Calculated properties

At the rev-vdW-DF2 level, rhombohedral GeBiSbTe4 (space group R3m) shows an energy of formation of -0.14 eV/atom.

According to DFT (PBE), phosphorus substituting for carbon (PC) in cubic antiperovskite MgCNi3 (1 in 8) (remark: doubtful: it includes the strain energy of another functional's geometry) has a substitution energy of -0.51 eV.